## non-crystalline HfO₂ with 6.7 surface OH groups per square nanometer, reaction Si3H8 → SiH(SiH3)2* + H*, supercell area of 1.19 nm²
r2SCAN+rVV10 results
remark: one patch of a glass that a learned potential made
d_TS(Si–O) of the bond formed in the reaction: 1.73 Å
d_TS(H–Hf) of the bond formed in the reaction: 1.97 Å
d_TS(Si–H) of the bond cleaved in the reaction: 2.20 Å
lower bound on the imaginary frequency of the transition state: 100 1/cm

## amorphous Si₃N₄ with 4.3 NH₂ and 4.3 NH per 100 Å² of surface, reaction C2H2N3* + H2O → triazole + OH* at a full inhibitor layer of 1,2,4-triazole (bound by triazole + NH2* → C2H2N3* + NH3; 3.4 per nm²), supercell area of 1.16 nm²
optB88-vdW//r2SCAN+rVV10 results
remark: r2SCAN+rVV10 missed its lab check on layers' densities and losses; a higher saddle may lie on the way; a lower path may exist; its edge-sharing tetrahedra may be unusually reactive; one patch of a glass that a learned potential made; the slab has a lower form
activation barrier from the adsorbed state: 2.30 eV
transition-state energy relative to the separated reactants: 1.55 eV

## W(110)-(2×1)-O (0.5 ML, threefold hollow sites), reaction Ru(EtCp)2 → C14H17Ru* + H* (by C-H scission, on the surface's metal atoms; Ru(EtCp)2 = bis(ethylcyclopentadienyl)ruthenium) at a full inhibitor layer of (dimethylamino)trimethylsilane (bound by SiMe3(NMe2) → SiC3H9* + C2H6N*; 1.2 per nm²), less one molecule per cell,, supercell area of 1.70 nm²
r2SCAN+rVV10 results
remark: not checked against measurements
transition-state energy relative to the separated reactants: -0.41 eV
activation barrier from the adsorbed state: 0.75 eV
shift of the transition-state energy by the inhibitor, inhibited less uninhibited surface, each at its best site: 0.08 eV
ΔE, separated reactants → adsorbed products: -1.13 eV

## bare TiN(100) surface, reaction [C6H6N]* + CCTBA → [C6H6N]Co2(CO)5(C6H10)* + CO (CCTBA = dicobalt hexacarbonyl tert-butylacetylene) at a full inhibitor layer of aniline (bound by aniline → C6H6N* + ½ H2; 4.5 per nm²), at a gas pressure of 10 Pa, in a 1.78 nm² simulation cell
transition-state theory on optB88-vdW//r2SCAN+rVV10 results
remark: not checked against measurements; from a constrained structure, not a true saddle; with estimated vibrations
log k (base 10, k in s⁻¹) for the surface reaction from the adsorbed state at 250 °C: -42.2

## amorphous SiO2 with 4.1 OH per nm², reaction AlHMe2 → AlC2H6* + H* (AlHMe2 = hydridodimethylaluminium), 1.45 nm² cell
r2SCAN+rVV10 results
remark: one patch of a glass that a learned potential made; the slab has a lower form
d_TS(H–Si) of the bond formed in the reaction: 2.21 Å
d_TS(O–Si) of the bond cleaved in the reaction: 1.72 Å
lower bound on the imaginary frequency of the transition state: 103 1/cm

## wurtzite CoO(0001) with 5.7 bridging OH per nm² (a model of native cobalt oxide), trimethoxy(propyl)silane adsorbed, supercell area of 1.40 nm²
optB88-vdW//r2SCAN+rVV10 results
remark: not checked against measurements; includes a rearrangement of the surface; this method nearly closes the oxide's gap
energy change on adsorption of the intact molecule (negative if bound): -1.43 eV

## OH-terminated disordered RuO₂ layer on Ru(0001) at 3.8 OH/nm², modelling native ruthenium oxide, reaction O-H* + MoO2Br2 → O-MoOBr2(OH)*, supercell area of 1.57 nm²
r2SCAN+rVV10 results
remark: this method missed its lab check on barriers; a structure isn't fully relaxed; includes a change of the surface's moments; one patch of a glass that a learned potential made; other bonds change too; the adsorbed molecule has a nearly broken bond
activation barrier from the adsorbed state: 1.37 eV

## Ru(0001) with O adatoms occupying 25% of the hcp hollow sites in a (2×2) array, reaction MoCl5 → MoCl4* + Cl* at a full inhibitor layer of (dimethylamino)trimethylsilane (bound by SiMe3(NMe2) → SiC3H9* + C2H6N*; 1.1 per nm²), at a gas pressure of 10 Pa, in a 1.76 nm² simulation cell
transition-state theory on optB88-vdW//r2SCAN+rVV10 results
remark: not checked against measurements; the inhibitors move aside, over an unknown barrier; the product can fall back, so it assumes a further step that takes 1 s; with estimated vibrations
log₁₀ of the net reaction rate per surface site (s⁻¹) at 250 °C, side reactions ignored: 3.3
log₁₀ of the net reaction rate per surface site (s⁻¹) at 400 °C, side reactions ignored: 2.8
log₁₀ of the net reaction rate per surface site (s⁻¹) at 550 °C, side reactions ignored: 2.4

## pristine Cu(111), reaction Ru(tmm)(CO)3 → Ru(tmm)(CO)2* + CO* (Ru(tmm)(CO)3 = tricarbonyl(trimethylenemethane)ruthenium) at a full inhibitor layer of 1-hexene (bound by BuCHCH2 → C6H11* + ½ H2; 2.7 per nm²), at a gas pressure of 10 Pa, in a 1.48 nm² simulation cell
transition-state theory on rev-vdW-DF2//r2SCAN+rVV10 results
remark: not checked against measurements; from a constrained structure, not a true saddle; the inhibitors move aside, over an unknown barrier; the top may be a constrained point on the way into the layer; with estimated vibrations
activation energy of the reaction from the adsorbed state, from the local Arrhenius slope at 250 °C: 1.16 eV
log k (base 10, k in s⁻¹) for the surface reaction from the adsorbed state at 250 °C: 0.9
log10 k_r (reverse reaction, k_r in s⁻¹) at 250 °C: 5.7
log10(r_fwd / s⁻¹) per site at 250 °C, reverse reaction neglected: -7.4

## pristine Co(0001), reaction Ru(acac)2(CO)2 → Ru(acac)(CO)2* + acac* (Ru(acac)2(CO)2 = bis(acetylacetonato)dicarbonylruthenium), at a gas pressure of 10 Pa, in a 1.47 nm² simulation cell
transition-state theory on r2SCAN+rVV10 results
remark: this method missed its lab check on sticking probabilities; a higher saddle may lie on the way; crowded by its periodic images; the adsorbed molecule has a nearly broken bond
lg(A/s⁻¹) for the forward reaction of the adsorbed reactant, T = 250 °C: 13.9
log k (base 10, k in s⁻¹) for the surface reaction from the adsorbed state at 250 °C: 4.1

## pristine Mo(110), reaction [C4H9S]* + Al(iBu)3 → iBu* + [C4H9S]Al(iBu)2 (Al(iBu)3 = triisobutylaluminium) at a full inhibitor layer of butanethiol (bound by BuSH → C4H9S* + ½ H2; 5.9 per nm²), less one molecule per cell,, at a gas pressure of 10 Pa, in a 1.54 nm² simulation cell
transition-state theory on optB88-vdW//r2SCAN+rVV10 results
remark: not checked against measurements; a structure isn't fully relaxed; from a constrained structure, not a true saddle; with estimated vibrations
log k (base 10, k in s⁻¹) for the surface reaction from the adsorbed state at 250 °C: -30.1

## amorphous MoO₃ with 4.1 OH/nm² (model of the native oxide on Mo), reaction MoCl5 → MoCl4* + Cl* at a full inhibitor layer of (dimethylamino)trimethylsilane (bound by SiMe3(NMe2) + H* → SiC3H9* + C2H7N; 2.7 per nm²), less one molecule per cell,, at a gas pressure of 10 Pa, in a 1.46 nm² simulation cell
transition-state theory on optB88-vdW//r2SCAN+rVV10 results
remark: not checked against measurements; a structure isn't fully relaxed; a surface atom is drawn up, over an unknown barrier; from a constrained structure, not a true saddle; one patch of a glass that a learned potential made; with estimated vibrations
log k (base 10, k in s⁻¹) for the surface reaction from the adsorbed state at 400 °C: 3.3

## non-crystalline Al₂O₃ with 7.2 surface OH groups per square nanometer, reaction O-H* + MoO2Cl2 → O-MoO2Cl* + HCl at a full inhibitor layer of pinacolborane (bound by HBpin + H* → BC6H12O2* + H2; 2.7 per nm²), at a gas pressure of 10 Pa, in a 1.11 nm² simulation cell
transition-state theory on rev-vdW-DF2//r2SCAN+rVV10 results
remark: not checked against measurements; from a constrained structure, not a true saddle; one patch of a glass that a learned potential made; the slab has a lower form; with estimated vibrations
log₁₀ of the net reaction rate per surface site (s⁻¹) at 250 °C, side reactions ignored: -7.1
log₁₀ of the net reaction rate per surface site (s⁻¹) at 400 °C, side reactions ignored: -5.8
log₁₀ of the net reaction rate per surface site (s⁻¹) at 550 °C, side reactions ignored: -4.9

## bare W₂N(001) with the tetragonal β-Mo₂N structure, reaction Ru(tmm)(CO)3 → C7H5O3Ru* + H* (by C-H scission, on the surface's metal atoms; Ru(tmm)(CO)3 = tricarbonyl(trimethylenemethane)ruthenium), at a gas pressure of 10 Pa, in a 1.46 nm² simulation cell
transition-state theory on rev-vdW-DF2//r2SCAN+rVV10 results
remark: this method missed its lab check on sticking probabilities; its electronic state is in doubt; the adsorbed molecule has a nearly broken bond; the slab has a lower form
activation energy of the reaction from the adsorbed state, from the local Arrhenius slope at 250 °C: 0.49 eV
log k (base 10, k in s⁻¹) for the surface reaction from the adsorbed state at 250 °C: 8.3

## Si₀.₅Ge₀.₅(100) with OH on each dimer's Si and H on its Ge, on alternate sides of the row, reaction O-H* + Ru(EtCp)2 → O-Ru(EtCp)* + EtCpH (Ru(EtCp)2 = bis(ethylcyclopentadienyl)ruthenium) at a full inhibitor layer of (dimethylamino)trimethylsilane (bound by SiMe3(NMe2) + H* → SiC3H9* + C2H7N; 3.3 per nm²), less one molecule per cell,, at a gas pressure of 10 Pa, in a 1.22 nm² simulation cell
transition-state theory on r2SCAN+rVV10 results
remark: not checked against measurements; one random arrangement of the alloy; with estimated vibrations
activation energy of the reaction from the adsorbed state, from the local Arrhenius slope at 250 °C: 2.27 eV
lg(A/s⁻¹) for the forward reaction of the adsorbed reactant, T = 250 °C: 12.3
log k (base 10, k in s⁻¹) for the surface reaction from the adsorbed state at 250 °C: -9.5
log10 k_r (reverse reaction, k_r in s⁻¹) at 250 °C: 12.3
base-10 logarithm of the reactive sticking coefficient, 250 °C: -19.9

## pristine Pt(111), reaction Ru(tmm)(CO)3 → Ru(tmm)(CO)2* + CO* (Ru(tmm)(CO)3 = tricarbonyl(trimethylenemethane)ruthenium) at a full inhibitor layer of 3-hexyne (bound by hexyne → C6H9* + ½ H2; 3.0 per nm²), supercell area of 1.67 nm²
r2SCAN+rVV10 results
remark: a surface atom is drawn up, over an unknown barrier; an unconfirmed saddle; the inhibitors move aside, over an unknown barrier
transition-state Ru–C distance (reacting atoms): 3.18 Å
transition-state Ru–Pt distance (reacting atoms): 2.81 Å
transition-state C–Pt distance (reacting atoms): 2.53 Å

## pristine Rh(111), reaction [C5H14NSi]* + Ru(EtCp)2 → EtCp* + [C5H14NSi]Ru(EtCp)* (Ru(EtCp)2 = bis(ethylcyclopentadienyl)ruthenium) at a full inhibitor layer of (dimethylamino)trimethylsilane (bound by SiMe3(NMe2) → SiC5H14N* + ½ H2; 2.0 per nm²), supercell area of 0.99 nm²
rev-vdW-DF2//r2SCAN+rVV10 results
remark: not checked against measurements; from a constrained structure, not a true saddle; its electronic state is in doubt; r2SCAN+rVV10's magnetism here may be an artefact
transition-state energy relative to the separated reactants: 5.25 eV

## bare NiAl(110) surface, reaction C4H9S* → C4H9* + S* at a full inhibitor layer of butanethiol (bound by BuSH → C4H9S* + ½ H2; 6.5 per nm²), supercell area of 0.92 nm²
rev-vdW-DF2//r2SCAN+rVV10 results
remark: r2SCAN+rVV10 missed its lab check on layers' densities and losses
activation energy barrier: 0.94 eV

## Si(100)(2×1) saturated with one NH₂/H pair per dimer (all NH₂ on one side of the row), reaction N-H* + Hf(NMe2)4 → N-Hf(NMe2)3* + HNMe2 (Hf(NMe2)4 = tetrakis(dimethylamido)hafnium) at a full inhibitor layer of butanethiol (bound by BuSH + NH2* → C4H9S* + NH3; 3.4 per nm²), less one molecule per cell,, at a gas pressure of 10 Pa, in a 1.18 nm² simulation cell
transition-state theory on optB88-vdW//r2SCAN+rVV10 results
remark: not checked against measurements; an unconfirmed saddle; with estimated vibrations
activation energy of the reaction from the adsorbed state, from the local Arrhenius slope at 250 °C: 0.87 eV
log k (base 10, k in s⁻¹) for the surface reaction from the adsorbed state at 250 °C: 0.2
log10 k_r (reverse reaction, k_r in s⁻¹) at 250 °C: 9.5
base-10 logarithm of the reactive sticking coefficient, 250 °C: -8.8

## bare cubic-phase TaN(100) with a distortion, reaction Hf(OiPr)4 → C12H27HfO4* + H* (by C-H scission, on the surface's metal atoms; Hf(OiPr)4 = tetraisopropoxohafnium), supercell area of 1.54 nm²
optB88-vdW//r2SCAN+rVV10 results
remark: not checked against measurements; a structure isn't fully relaxed; its electronic state is in doubt; the ideal slab's distortion is peculiar to this cell
ΔE, separated reactants → adsorbed products: -5.03 eV